DFT results

According to RPBE//rev-vdW-DF2, SiBr2Cl2* scission to SiBrCl2* + Br* on Si-terminated ZrSi2 (021) (axis convention c < a < b) (remark: not checked against measurements) has a ΔE_rxn (species adsorbed separately) of -1.34 eV.
According to RPBE//rev-vdW-DF2, CH2CHCH(CH2)O(a) → CH2CHCHCH2(a) + O(a) on the Rh(100) facet (remark: not checked against measurements) has a ΔE_rxn (species adsorbed separately) of -0.77 eV.